Calculations on Co2PtNi4 (Imm2) with DFT (r2SCAN) yield an energy of formation of -0.03 eV/atom.
With SCAN+rVV10, we obtain for Hf2TiSi2 (hafnium titanium silicide) (P4/mbm) an energy of formation of -0.81 eV/atom.
With PET-MAD-S 1.6 (machine-learned potential), we obtain for intermetallic Nb2W6Mo3 (C2/m) an energy of formation of -0.02 eV/atom.
Calculations on HfU3N4 (Pm-3m) with MACE-MPA-0 (machine-learned potential) yield an energy of formation of -1.47 eV/atom.
With DFT (r2SCAN), we obtain for Rb2OsO4 (rubidium osmium oxide) (I-42m) an energy of formation of -1.46 eV/atom.
Calculations on TlGaSe2 (I4/mcm) with DFT (r2SCAN) yield an energy of formation of -0.68 eV/atom.
Calculations on intermetallic Y2Al (Pnma) with DFT-PBEsol yield an energy of formation of -0.32 eV/atom.
With hybrid DFT (HSE06), we obtain for Hf11TiN16 (Pm) an energy of formation of -1.70 eV/atom.